formula	symmetry	theory	result
rhombohedral K3NaVCl6	R-3c, rhombohedral	r2SCAN+U+rVV10	conduction-band effective mass parallel to the ab plane 16 m₀; electron effective mass along c 17 m₀
cubic Cs6CdCl8	Fm-3m, cubic	HSE06	calculated smallest valence-to-conduction band separation at the same k-point 5.27 eV; bandgap calculated with spin–orbit coupling (SOC) 5.20 eV
orthorhombic TaRhCu	Ama2, orthorhombic	r2SCAN	unscreened free-electron (Drude) plasma energy 2.72 eV; lowest bare plasma energy over all polarisations 2.43 eV; first (lowest) plasmon energy 12.43 eV; α_s (opaque sample) 48 %; VLT (10 nm film) 21 %; bandwidth of hyperbolic dispersion 0.00 eV
tetragonal SrRh2GeP	I4mm, tetragonal	r2SCAN	number of electrons in occupied 4d states per Rh atom 8.3; occupied Rh 4d band center relative to the Fermi level -3.52 eV; number of electrons in occupied 4s states per Ge atom 1.6; occupied Ge 4s band center relative to the Fermi level -9.12 eV; number of electrons in occupied 4p states per Ge atom 3.0; occupied Ge 4p band center relative to the Fermi level -3.48 eV
tetragonal SrPd2As2	I4/mmm, tetragonal	r2SCAN	Fermi-level DOS projected onto Sr 4d orbitals (per eV per Sr atom) 0.25; Fermi-level DOS projected onto Pd 4d orbitals (per eV per Pd atom) 0.33; Fermi-level DOS projected onto As 4s orbitals (per eV per As atom) 0.039; Fermi-level DOS projected onto As 4p orbitals (per eV per As atom) 0.37
cubic Yb4Mg4Fe3H22	P-43m, cubic	r2SCAN	ratio of absorption cross-section to particle volume for a small sphere suspended in water at wavelengths of 400 to 700 nm 5.5 μm²/μm³; ratio of absorption cross-section to particle volume for a small sphere suspended in water at wavelengths of 700 to 1350 nm 4.4 μm²/μm³
orthorhombic BaAg2InGa	Imm2, orthorhombic	r2SCAN	CIELAB lightness L* 83; colour parameter a* -2; CIELAB b* 5; chroma C* 5
MgNiSi2	Cmcm	r2SCAN	imaginary part of the interband dielectric function at 0.5 eV 18; imaginary part of the interband dielectric function at 0.75 eV 18; imaginary part of the interband dielectric function at 1 eV 21; imaginary part of the interband dielectric function at 1.25 eV 32; imaginary part of the interband dielectric function at 1.5 eV 35; imaginary part of the interband dielectric function at 2 eV 32